First-principles data

Q: What does hybrid DFT (HSE06) give for an Y substitutional on Hf adjacent to an Y substitutional on Hf (Y$_{\mathrm{Hf}}$–Y$_{\mathrm{Hf}}$) in ferroelectric orthorhombic HfO$_{2}$ (charge -1, spin 1/2, about C1 symmetry, nucleus: Hf with 7 O at 2.05 to 2.21 Å, 2.15 Å from the atom with the most spin) (remark: this charge is never the stable one; the electron may be partly the host's own)?
A: The atomic spin population (Voronoi partitioning) is -0.018 electrons, the s-orbital spin population in the atom's PAW sphere is -0.001 electrons, the p-orbital spin population in the atom's PAW sphere is -0.001 electrons and the atomic d spin population ρ$_{d}$ (PAW sphere) is -0.018 electrons.

Q: What does hybrid DFT (HSE06) give for a C-on-Si antisite defect adjacent to a vanadium substitutional on Si in 4H-CSi (4H polytype, charge 0, spin 1/2, on the quasi-cubic site of Si and the quasi-cubic site of Si, about C1 symmetry, nucleus: Si with 4 C at 1.86 to 1.89 Å, 3.13 Å from the atom with the most spin)?
A: The atomic spin population (Voronoi partitioning) is 0.006 electrons, the s-orbital spin population in the atom's PAW sphere is 0.002 electrons and the p-orbital spin population in the atom's PAW sphere is 0.003 electrons.

Task: estimate the DD-PBE0 on HSE06 geometries result for substitutional Pt adjacent to an interstitial Li atom (Pt$_{\mathrm{Si}}$–Li$_{\mathrm{i}}$) in Si-I (charge -1, spin 1, about Cs symmetry, nucleus: Si with 1 Pt at 2.35 Å, 3 Si at 2.35 to 2.40 Å and 1 Li at 2.69 Å, 2.35 Å from the atom with the most spin, mean of 2 alike) (remark: the ground state is unsure; sensitive to the k-mesh).
Answer: atomic spin population (Voronoi partitioning) 0.189 electrons

Task: estimate the DD-PBE0 on HSE06 geometries result for P on Si's site next to a vacancy of Si in HfSiO4 [I41/amd] (charge 0, spin 1/2, about C1 symmetry, nucleus: P with 4 O at 1.54 to 1.55 Å, part of the defect, 4.4 Å from the atom with the most spin).
Answer: atomic spin population (Voronoi partitioning) 0.000 electrons